Within DFT (PBEsol), the tetragonal LaMn2Ge2(101) surface (space group I4/mmm) (3.8 Å thick layer) is found to have a work function of 4.41 eV.